{"formula": "Pd5AgTe", "sg": "P4/mmm, no. 123", "xc": "r2SCAN", "ΔH_f [eV per atom]": -0.2}
{"formula": "YAl", "sg": "Cmcm, no. 63", "xc": "r2SCAN", "bulk modulus B_0 [GPa]": 64}
{"formula": "Sr2GaSbO6", "sg": "I4/m", "case": "(121) surface", "xc": "r²SCAN+rVV10", "remark": "may be polar", "E_surf [J/m²]": 1.6}
{"formula": "Cu2MgIn2S5", "sg": "Cm, no. 8", "xc": "vdW-DF-cx", "ΔH_f [eV per atom]": -0.7}
{"formula": "LaWBO6", "sg": "P21, no. 4", "xc": "r2SCAN", "total magnetic moment per atom [μ_B/atom]": 0.0}
{"formula": "Ba2HfO4", "sg": "I4/mmm", "xc": "DD-r²SCANH with spin-orbit coupling", "bandgap difference (lowest direct − fundamental, DD-r2SCANH) [eV]": 0.14}
{"formula": "SbCl5 (antimony(V) chloride)", "sg": "P63/mmc, no. 194", "xc": "HSE06", "smallest vertical energy difference, up to 5 eV, between the electron band and the next band near the conduction band edge in HSE06 [eV]": 0.11, "limited electron density-of-states effective mass (HSE06) [m0]": 0.471}
{"formula": "Sb2TeSe2", "sg": "C2/m, no. 12", "xc": "Boltzmann equation in r²SCAN+rVV10", "fractional contribution of intermode tunnelling to κ_ph at T = 300 K from the phonon Boltzmann equation in r2SCAN [%]": 15.61, "lattice thermal conductivity anisotropy ratio κ_max/κ_min at 300 K (BTE, r2SCAN)": 3.02, "mean relative phonon linewidth at 300 K (BTE, r2SCAN) [%]": 4.74, "direction-averaged lattice contribution to the thermal conductivity at 300 K from Boltzmann transport theory at the r2SCAN level [W m⁻¹ K⁻¹]": 0.95}
{"formula": "Ag2SiS3", "sg": "P21/c", "xc": "r2SCAN", "absolute ratio of negative- to positive-Grüneisen mode contributions to thermal expansion at 300 K, calculated with r²SCAN [%]": 0.00, "mean linear thermal expansion coefficient at 300 K within the full quasi-harmonic approximation (r2SCAN) [ppm/K]": 21.2, "largest principal thermal expansion coefficient at 300 K calculated with r2SCAN [ppm/K]": 32.2, "minimum principal CTE α_min at 300 K (r2SCAN) [ppm/K]": -1.0, "coefficient of linear thermal expansion α along the lowest-expansion axis (300 K, r²SCAN) [ppm/K]": -1.0}
{"formula": "YNi5", "sg": "P6/mmm, no. 191", "xc": "r2SCAN", "shear modulus of elasticity [GPa]": 79, "modulus of elasticity [GPa]": 204}
{"formula": "Ti4GeN3", "sg": "P63/mmc", "xc": "r²SCAN+DMFT at 600 K with no U on the anions, paramagnetic, from the conductivity under 0.5 eV", "plasma energy ħω_p from σ_1(ω) below 0.5 eV in dynamical mean-field theory [eV]": 4.80}
{"formula": "K2Ni3Se4", "sg": "Fddd, no. 70", "case": "temperature: 600, doping: 19", "xc": "r²SCAN with spin-orbit coupling", "electron conductivity effective mass at 600 K and a carrier concentration of 10¹⁹ cm⁻³ [m0]": 1.36, "(S²σ)_max for electron doping (CRTA, τ = 10 fs, T = 600 K) [μW/(cm K²)]": 30.7, "maximum n-type power factor along the best axis at 600 K (τ = 10 fs) [μW/(cm K²)]": 40.5, "transport effective mass at a hole density of 10¹⁹ cm⁻³ and 600 K [m0]": 1.78, "(S²σ)_max for hole doping (CRTA, τ = 10 fs, T = 600 K) [μW/(cm K²)]": 22.3, "doping-optimized p-type power factor along the most favorable axis at 600 K for a 10 fs scattering time [μW/(cm K²)]": 34.8}
{"formula": "Sr2Mg16In", "sg": "R3m, no. 160", "xc": "r2SCAN", "ΔH_f [eV per atom]": -0.1}
{"formula": "Sc2Zr2Co2In5", "sg": "Pbam", "xc": "r2SCAN", "volume [Å³ per atom]": 20}
{"formula": "BaZn(BO3)F", "sg": "P-6, no. 174", "case": "carriers: both", "xc": "HSE06 with spin-orbit coupling where it matters", "m_e* [m0]": 0.50}
{"formula": "Ag2HgGeSeS3", "sg": "Cm, no. 8", "xc": "HSE06", "theoretical VBM–CBM gap [eV]": 1.1}